Formula; Method; Remark; Shortest adatom–Cu bond length at the global-minimum site [Å]; Vertical distance above the outermost atom of the clean surface, at the minimum-energy site [Å]; Atoms-in-molecules (AIM) charge at the lowest-energy site [e]; Adatom spin moment magnitude (Hirshfeld) at the preferred adsorption site [Bohr magnetons]
single Ir adatom on 3% biaxially tensile-strained Cu(110); r2SCAN+rVV10; the adatom is metastable, as it's lower once it enters or rearranges the surface; 2.39; 1.12; -0.55; 0.57